First-principles data

According to r2SCAN+rVV10, the reaction Ge2H6(g) + H* → GeH3* + GeH4(g) (exchange with a surface group; the molecule's Ge atom gives one of its own H atoms to the leaving group, and takes the surface's) at a surface Si atom that is rebonded to a step on stepped H-covered Si(001)-(2×1) with SB steps of the rebonded type (surface supercell of 4.73 nm²) has a length of the new Ge-Si bond in the product of 2.37 Å and a length of the new Ge-H bond in the product of 1.53 Å.